V4NiPd (Cmmm), +3% biaxial strain in the (001) plane, other dimensions held by r²SCAN -> lowest zone-center optical phonon frequency (negative if imaginary) 78.67 1/cm